Computed values

compound & space group & theory & B$_{0}$ [GPa] \\
\hline
rhombohedral Ag$_{3}$Cu$_{7}$ & R-3m, No. 166 & EAM (force field) & 113 \\
tetragonal Sc$_{2}$FeAl$_{4}$Ge$_{2}$ & I4/mmm, No. 139 & DFT (PBEsol) & 102 \\
orthorhombic PbSn$_{2}$SSe$_{2}$ & Fmmm, No. 69 & MACE-MPA-0 (machine-learned potential) & 48 \\
HfTi2Ga2 & P4/mbm & HSE06 hybrid DFT & 129 \\
tetragonal ScPtCu & I4mm, No. 107 & DFT (PBEsol) & 144 \\
trigonal Y$_{2}$ZrN$_{3}$ & P-3m1, No. 164 & DFT (PBEsol) & 203 \\
monoclinic Hf$_{4}$NbS$_{10}$ & C2/m, No. 12 & rVV10 & 41 \\
CrBO4 & I-4 & DFT (PBEsol) & 29 \\
rhombohedral Bi$_{6}$MoO$_{12}$ & R-3, No. 148 & DFT (PBEsol) & 92 \\
Pt10LiPdAg4 & Cmmm & PET-OMat-S (machine-learned potential) & 172 \\
monoclinic Ga$_{2}$TeSe & C2/m, No. 12 & PET-OMAD-S+D3(BJ) (machine-learned potential) & 36 \\
orthorhombic LaCoPb$_{2}$Si & Fmm2, No. 42 & MACE-MPA-0 (machine-learned potential) & 73 \\
tetragonal Cu$_{5}$NiSb$_{2}$ & I4/mmm, No. 139 & MACE-MPA-0 (machine-learned potential) & 110 \\
orthorhombic V$_{2}$AuS$_{4}$ & Imm2, No. 44 & PET-OMAD-S (machine-learned potential) & 75 \\
hexagonal Ti$_{4}$CrAlN$_{2}$ & P-6m2, No. 187 & PET-OMat-S (machine-learned potential) & 164 \\
tetragonal Fe$_{4}$Pd$_{5}$ & I4/mmm, No. 139 & EAM (force field) & 180 \\
monoclinic Nb$_{3}$Mo$_{2}$CrC$_{2}$N$_{4}$ & Cm, No. 8 & PET-OMat-S (machine-learned potential) & 276 \\
triclinic As$_{4}$S$_{3}$O & P1, No. 1 & rVV10 & 25 \\
hexagonal V$_{4}$N$_{2}$PAs & P-6m2, No. 187 & DFT (PBEsol) & 233 \\
Cs4Au4I7Br5 & Cmm2 & PET-MAD-S 1.6 (machine-learned potential) & 16 \\
Ba3Hf2ZrP6 & C2/m & DFT (PBEsol) & 77 \\
orthorhombic Ni$_{2}$Pt$_{2}$AlSi$_{7}$ & Fmm2, No. 42 & MACE-MPA-0 (machine-learned potential) & 147 \\
Y3PbC & Pm-3m & r2SCAN meta-GGA & 83 \\
cubic Sr$_{3}$Ru$_{4}$Sn$_{4}$ & I-43m, No. 217 & DFT (PBEsol) & 92 \\